{"formula": "amorphous GaZnO_x (Ga/Zn = 2/1)", "case": "Ga atom (with a share of the trapped electrons; neighbours O at 1.83, 1.83 and 2.00 Å; nearest metal Ga at 2.42 Å; 1.48 Å from the defect) at an O vacancy with one H 3.6 Å away (charge -1; as H on metal; the missing O was bonded to 2 Ga and 1 Zn; the metals nearest to the vacant site are Ga at 1.5 Å, Ga at 1.6 Å, Zn at 2.1 Å, Ga at 3.2 Å and Ga at 3.2 Å)", "xc": "r2SCAN meta-GGA", "remark": "such values missed their lab check; a learned potential made the glass; metals trap two of the electrons; includes a lasting rearrangement of the glass", "NQCC C_Q for Ga-71 [MHz]": 26.6, "quadrupole asymmetry parameter η": 0.81}
{"formula": "interstitial H in amorphous Ga-Sn-Zn oxide (Ga:Sn:Zn = 1:2:4)", "case": "mean over sites", "xc": "HISS", "remark": "a learned potential made the glass; leaves out levels buried in the valence band, so may be too shallow", "ε_occ(H) − E_CBM, q = -1 [eV]": -2.85}
{"formula": "amorphous GaZnO_x (Ga/Zn = 5/1)", "case": "O atom (bonded to 3 Ga; 2.55 Å from the defect) at an O vacancy holding one H (charge -1; as H on metal; the missing O was bonded to 3 Ga; nearest metals Ga at 1.8 Å, Ga at 1.8 Å, Ga at 2.5 Å, Ga at 3.4 Å and Ga at 3.7 Å)", "xc": "r2SCAN meta-GGA", "remark": "such values missed their lab check; a learned potential made the glass; metals trap two of the electrons", "¹⁷O quadrupolar coupling constant C_Q [MHz]": 5.24, "quadrupole asymmetry parameter η": 0.54}
{"formula": "amorphous InGaZnO4", "case": "H atom (neighbours Ga at 1.70 Å (which has 5 O), In at 1.88 Å (4 O); nearest O at 2.31 and 2.37 Å) at an O vacancy with one H 2.9 Å away (charge 0; as H on metal; the missing O was bonded to 3 In and 1 Ga; the metals nearest to the vacant site are In at 1.8 Å, In at 2.2 Å, Ga at 2.2 Å, In at 3.4 Å and In at 3.6 Å)", "xc": "HSE06 on r²SCAN geometries", "remark": "a learned potential made the glass; it may ionize in a larger cell; this form is never the stable one in HSE06", "integrated s spin density within the atom's PAW sphere [electrons]": 0.036}
{"formula": "baddeleyite-type HfO2", "case": "tellurium substituting for oxygen, charge +1, spin 1/2, on the O site with 3 Hf at a mean 2.08 Å, about C1 symmetry, nucleus: Te with 2 O at 2.43 to 2.63 Å and 4 Hf at 2.58 to 2.93 Å, part of the defect and with the most spin", "xc": "HSE06 hybrid DFT", "remark": "this charge is never the stable one", "Voronoi atomic spin population ρ [electrons]": 0.469, "PAW-sphere s spin population of the atom [electrons]": 0.012, "p-projected spin magnetization within the atom's PAW sphere [electrons]": 0.433, "d-projected spin magnetization within the atom's PAW sphere [electrons]": 0.019}
{"formula": "layered h-Al0.67Sc0.33N (constrained flat) doped with 8.33 cat.% Ti and with C on 8.33% of the anion sites", "case": "stress-free, Al28Sc16Ti4C4N44 SQS supercell, one configuration", "xc": "DFT-LDA", "remark": "not checked against measurements", "a-axis lattice constant [Å]": 3.429, "c-axis length [Å]": 4.258}
{"formula": "a Si dangling bond (backed by two Si and one O) near the interface of HfO2 on Si(001)", "case": "0.4 Å into the Si from interface 1, the upper (001) face of Si against HfO2, total charge +1, reaction: Si-H → bare Si + H in a nearby bond", "xc": "r²SCAN + transition-state theory with a kT/h prefactor", "remark": "one path at one site in one model; the same calculation in HSE06 missed its lab check", "decadic logarithm of the ZPVE-corrected rate constant of the reverse reaction in s⁻¹ at 125 °C": 2.9, "decadic logarithm of the ZPVE-corrected rate constant of the reverse reaction in s⁻¹ at 400 °C": 7.2}
{"formula": "dissociation of SiFI2* into SiFI* and I* on the Si-terminated HfSi(210) surface (lattice parameters b < c < a)", "xc": "harmonic transition-state theory on optB88-vdW//rev-vdW-DF2", "remark": "the same calculation in rev-vdW-DF2 missed its lab check on barriers", "log10 of the forward rate constant in s⁻¹ at 200 °C": 11.8, "log10 of the forward rate constant in s⁻¹ at 300 °C": 11.9, "log10 of the forward rate constant in s⁻¹ at 400 °C": 12.0, "base-10 logarithm of the per-site reverse rate constant in s⁻¹ at 300 °C and unit coverages": 12.2}
{"formula": "aqueous conversion of [Cd(SO4)2(H2O)4]²⁻ (octahedral, singlet, ligand bound by 2 sulfuryl O) to [Cd(SO4)2(H2O)5]²⁻ (pentagonal bipyramidal, singlet, ligand bound by 2 sulfuryl O)", "case": "balanced by liquid water; ligand, in any protonation state: sulfate", "xc": "PBE0-D3(BJ)/SMD//B3LYP-D4 with no outer waters", "remark": "not checked against measurements", "change in standard Gibbs free energy at 25 °C [kJ mol⁻¹]": 26.2}
{"formula": "ordered In0.75Al0.25As", "sg": "P-43m", "case": "calcium substituting for indium, ordered phase of the alloy", "xc": "DD-RSH-CAM", "remark": "spin-orbit coupling matters here, and is left out; may be too deep; this method missed its lab check", "(0/-) charge transition level above the VBM [eV]": 0.08, "(0/-) charge transition level below the CBM [eV]": 1.07}
{"formula": "uncovered (111) face of copper", "case": "surface Cu atom (bonded to 9 Cu, and to Al of the adsorbate; level with the adsorbate-free surface's top heavy atom; one of 3 alike) beside intact adsorbed AlMe, at a coverage of 1.14/nm²", "xc": "RPBE ΔSCF on r²SCAN+rVV10 geometries", "remark": "its lab check passed, but had no case like this", "Cu 2p3/2 BE (vs. EF, one-point calibration to experiment) [eV]": 932.98, "Cu 2p3/2 relative binding energy (substrate line set to zero) [eV]": 0.17}
{"formula": "reaction Ir(cyclo[CCHCHCHCH])* → Ir* + cyclo[CCHCHCHCH]* on Si-terminated IrSi(011) (axes b < a < c) precovered with 15.3 Si per nm²", "case": "A = 1.57 nm²", "xc": "harmonic transition-state theory on r²SCAN+rVV10//rev-vdW-DF2", "remark": "the same calculation in rev-vdW-DF2 missed its lab check on clean surfaces' barriers; an adsorbed state may be short-lived; the saddle has no imaginary mode on a rigid slab; the layer is metastable", "log10 of the forward rate constant in s⁻¹ at 200 °C": -1.7, "log10 of the forward rate constant in s⁻¹ at 300 °C": 0.9, "log10 of the forward rate constant in s⁻¹ at 400 °C": 2.8}